DFT results

With LAK, we obtain for Zr5InPb3 in P63/mcm, no. 193 (r2SCAN structure) a G/A (ballistic) across (0001) of 0.406 ×10¹⁵ S/m², a G/A (ballistic) across (10-10) of 0.221 ×10¹⁵ S/m², a G/A (ballistic) across (11-20) of 0.223 ×10¹⁵ S/m² and a G/A (ballistic) across (10-11) of 0.363 ×10¹⁵ S/m².
Calculations on TaRuB in Pmma, no. 51 (r2SCAN structure, axes b < c < a) with r²SCAN yield a G/A (ballistic) across (111) of 0.779 ×10¹⁵ S/m².
Calculations on Ru3Sn7 in Im-3m, no. 229 (r2SCAN structure) with HSE yield a G/A (ballistic) across (001) of 0.291 ×10¹⁵ S/m², a G/A (ballistic) across (110) of 0.287 ×10¹⁵ S/m² and a G/A (ballistic) across (111) of 0.291 ×10¹⁵ S/m².
Calculations on Ca2InN in Cmcm, no. 63 (r2SCAN structure, axes a < c < b) with GGA-PBEsol yield a G/A (ballistic) across (111) of 0.327 ×10¹⁵ S/m².
With r²SCAN, we obtain for Nb3Bi in Pm-3n (r2SCAN structure) a G/A (ballistic) across (001) of 0.199 ×10¹⁵ S/m², a G/A (ballistic) across (110) of 0.209 ×10¹⁵ S/m² and a G/A (ballistic) across (111) of 0.215 ×10¹⁵ S/m².
With TASK, we obtain for ScRuSi in Pnma (remark: not checked against measurements) a G/A (ballistic) across (001) of 0.539 ×10¹⁵ S/m², a G/A (ballistic) across (100) of 0.384 ×10¹⁵ S/m², a G/A (ballistic) across (010) of 0.665 ×10¹⁵ S/m², a G/A (ballistic) across (110) of 0.599 ×10¹⁵ S/m², a G/A (ballistic) across (101) of 0.478 ×10¹⁵ S/m² and a G/A (ballistic) across (011) of 0.655 ×10¹⁵ S/m².
With GGA-PBEsol, we obtain for Pd3B in Pnma, no. 62 (r2SCAN structure, axes c < a < b) a G/A (ballistic) across (001) of 0.610 ×10¹⁵ S/m², a G/A (ballistic) across (100) of 0.438 ×10¹⁵ S/m², a G/A (ballistic) across (010) of 0.608 ×10¹⁵ S/m², a G/A (ballistic) across (110) of 0.520 ×10¹⁵ S/m², a G/A (ballistic) across (101) of 0.556 ×10¹⁵ S/m² and a G/A (ballistic) across (011) of 0.629 ×10¹⁵ S/m².
Calculations on Sc5Rh2In4 in Pbam, no. 55 (r2SCAN structure, axes c < a < b) with LAK yield a G/A (ballistic) across (111) of 0.414 ×10¹⁵ S/m².